DFT-r2SCAN predicts that the (100) facet of tetragonal Cl2 Cs2 I2 Sn1 (I4/mmm) (5.5 Å film) has an ionization potential of 5.26 eV.